LDA (VWN) gives Na2LaBiSe2S2 (P2/m) (remark: doubtful: it includes the strain energy of another functional's geometry) a ΔE_mix vs. P2/m Na2LaBiS4 and P2/m Na2LaBiSe4 of 20.79 meV/atom.